DFT results

compound; space group; case; method; remark; principal ¹⁷O hyperfine value (smallest in size) [MHz]; principal ¹⁷O hyperfine value (middle in size) [MHz]; principal ¹⁷O hyperfine value (largest in size) [MHz]; core-polarization part of the isotropic ¹⁷O hyperfine coupling [MHz]
o-HfO2; Pca21; pair made of zirconium at the hafnium position and the oxygen self-interstitial, charge +1, spin 1/2, about C1 symmetry, nucleus: O with 3 Hf at 2.06 to 2.15 Å, 2.54 Å from the atom with the most spin; HSE06; "this charge is never the stable one; the electron may be partly the host's own"; -2.13; -2.29; -21.0; 5.08